According to one-shot HSE06 on r2SCAN+rVV10 orbitals and geometries, an unsupported 6-cation-layer ZrO2 (001) slab cleaved from the monoclinic P21/c phase ((2×1) surface supercell, unpassivated, 1 Nb_Zr + 1 N_O per 54 Å², dopants in the top cation layer) (remark: the same calculation in r2SCAN+rVV10 missed its lab check) has a segregation energy from the film's middle (negative if favorable) of -0.762 eV per Nb.